Computed values

BaLa4Ti4O15 in P3c1, no. 158 by r2SCAN meta-GGA => NN Ti–O separation 1.83 Å, NN La–O separation 2.44 Å, NN Ba–O separation 2.68 Å
Sr4Pd3Sn in Pmm2, no. 25 by r2SCAN meta-GGA => NN Pd–Sn separation 2.70 Å, NN Pd–Pd separation 2.82 Å, NN Sr–Pd separation 3.13 Å
Bi2MnTiO6 in R3, no. 146 by r2SCAN+U => NN Ti–O separation 1.89 Å, NN Mn–O separation 2.09 Å, NN Bi–O separation 2.23 Å
Li2CdPuCl8 in P2/m, no. 10 by r2SCAN+rVV10 => NN Li–Cl separation 2.43 Å, NN Cd–Cl separation 2.51 Å, NN Pu–Cl separation 2.57 Å
Rb2HfTeO6 in Fm-3m, no. 225 by r2SCAN meta-GGA => NN Te–O separation 1.95 Å, NN Hf–O separation 2.11 Å, NN Rb–O separation 2.87 Å
Li3NpV2Se6 in P-1, no. 2 by r2SCAN meta-GGA => NN V–Se separation 2.57 Å, NN Li–Se separation 2.66 Å, NN Np–Se separation 2.79 Å
YSe2 in Immm, no. 71 by r2SCAN+rVV10 => NN Se–Se separation 2.39 Å, NN Y–Se separation 2.79 Å
RuOF2 in P21 by r2SCAN meta-GGA => NN Ru–O separation 1.81 Å, NN Ru–F separation 1.86 Å
ordered Zr2In0.5Al0.5 in C2/m, no. 12 by r2SCAN meta-GGA => NN Zr–Al separation 3.00 Å, NN Zr–In separation 3.08 Å
SrP2O6 in P-1, no. 2 by r2SCAN meta-GGA => NN P–O separation 1.47 Å, NN Sr–O separation 2.37 Å
LaCe3Ti4O12 in Pm, no. 6 by r2SCAN+U => NN Ti–O separation 2.03 Å, NN Ce–O separation 2.37 Å, NN La–O separation 2.40 Å
Rb2Pu2SnSe6 in C2/m, no. 12 by r2SCAN+rVV10 => NN Sn–Se separation 2.72 Å, NN Pu–Se separation 2.91 Å, NN Rb–Se separation 3.43 Å
Ti5VCo6 in Immm by r2SCAN meta-GGA => NN Ti–Co separation 2.53 Å, NN V–Co separation 2.60 Å
Ba5Al in C2/m by r2SCAN meta-GGA => NN Ba–Al separation 3.52 Å, NN Ba–Ba separation 3.97 Å
CaYCuS3 in Pnma, no. 62 by r2SCAN meta-GGA => NN Cu–S separation 2.32 Å, NN Y–S separation 2.70 Å, NN Ca–S separation 2.86 Å
AgAl2Te3I in Cm, no. 8 by r2SCAN+rVV10 => NN Al–I separation 2.55 Å, NN Al–Te separation 2.60 Å, NN Ag–Te separation 2.72 Å